First-principles data

Within DFT (r2SCAN), Cs2Hg2ZnSnSb4 (space group P3m1) (remark: without scattering by electrons; metallic, and in good metals electrons carry most of the heat; the lattice part leaves out scattering by electrons, so may be too high) is found to have a lattice thermal conductivity along a at 300 K by the Boltzmann equation in r2SCAN of 0.97 W/(m K), a lattice thermal conductivity along b at 300 K by the Boltzmann equation in r2SCAN of 0.97 W/(m K), a lattice thermal conductivity along c at 300 K by the Boltzmann equation in r2SCAN of 0.24 W/(m K), a mean lattice thermal conductivity with one isotope of each element at 300 K by the Boltzmann equation in r2SCAN of 0.73 W/(m K) and a lattice thermal conductivity in its best direction at 300 K by the Boltzmann equation in r2SCAN of 0.97 W/(m K).
Mo4 O8 Si1 (space group F-43m, #216) (temperature: 900, bands: hse06, carriers: electrons, doping: 19) was studied in phonons at Γ and the response to a field (r2SCAN), where its static permittivity, as AMSET was given it equals 9.2 and its polar phonon's effective energy equals 67 meV.